PBE0@PBE predicts that a 2D form of SnGeHf2O6 (biaxially strained in plane by +0.5%) (remark: doubtful) has an electron affinity of 1.88 eV.
DFT-LDA gives NaLaRu2O6 (space group P4/mmm) a density of states within about 0.2 eV of the Fermi level of 0.738 states/eV per atom and a largest spin moment on one atom of 0.000 μB.
DFT-LDA predicts that Al2AsN (space group P4/mmm) ([100] axis strained uniaxially by -1.5%) has a lowest optical phonon at the zone centre (negative if imaginary) of -328.8 cm⁻¹.
DFT-LDA gives alpha-cristobalite SiO2 (space group P41212) an energy relative to the Cmcm structure of -11.01 meV/atom.
GW (G0W0@PBE) gives Cu2InGaO4 (space group P2/m) a theoretical smallest direct gap of 1.778 eV.
GGA-PBEsol gives Ta3Mo3N4 (space group P4mm) a density of 12.94 g/cm³, a mean distance to the nearest neighbour of 2.156 Å, a lattice constant a of 3.018 Å, a lattice constant c of 12.49 Å and a mean distance from the Mo site to its first shell of neighbours of 2.173 Å.
GGA-PBEsol gives ScInGa2O6 (space group R3) ((0001) in-plane biaxial strain of +2.4%) (remark: doubtful) a hole mass (harmonic mean over directions) of 2.055 m_e.
r²SCAN predicts that In2GaAs3 (space group Imm2) has a theoretical smallest direct gap of 0.226 eV.